Within DD-PBE0 on HSE06 geometries, the (Sc$_{\mathrm{Ga}}$ + Mn$_{\mathrm{Ga}}$) complex in GaN (charge +1, spin 3/2, about Cs symmetry, nucleus: Sc with 4 N at 2.04 to 2.12 Å, part of the defect, 3.16 Å from the atom with the most spin) (remark: not checked against measurements; the sign means little, as η is near 1) is found to have a ⁴⁵Sc quadrupolar coupling constant C$_Q$ of 6.02 MHz.
The (Ta$_{\mathrm{Zr}}$ + Sc$_{\mathrm{Zr}}$) complex in baddeleyite (ZrO$_2$) (charge -1, spin 1/2, about C1 symmetry, nucleus: Sc with 7 O at 2.07 to 2.36 Å, part of the defect, 3.27 Å from the atom with the most spin) was studied in HSE06 (remark: not checked against measurements), where its ⁴⁵Sc quadrupolar coupling constant C$_Q$ equals -9.67 MHz and its η$_Q$ equals 0.34.
The (C$_{\mathrm{i}}$ + Sc$_{\mathrm{Si}}$) complex in 4H-SiC in P6$_3$mc, no. 186 (4H polytype, charge 0, spin 1/2, on the quasi-cubic site of Si, about Cs symmetry, nucleus: Sc with 6 C at 2.09 to 2.61 Å, part of the defect, 2.34 Å from the atom with the most spin) was studied in HSE06 (remark: not checked against measurements), where its ⁴⁵Sc quadrupolar coupling constant C$_Q$ equals -31.5 MHz and its η$_Q$ equals 0.71.
Within PBEsol on HSE06 geometries, Sc on Hf's site next to a vacancy of O in HfZrO4 in Pc (polar orthorhombic phase, Hf and Zr in alternate (001) planes, charge 0, spin 1/2, on the O site with 2 Hf and 1 Zr at a mean 2.11 Å, about C1 symmetry, nucleus: Sc with 6 O at 2.11 to 2.29 Å, part of the defect, 3.91 Å from the atom with the most spin) (remark: not checked against measurements) is found to have a ⁴⁵Sc quadrupolar coupling constant C$_Q$ of -24.2 MHz.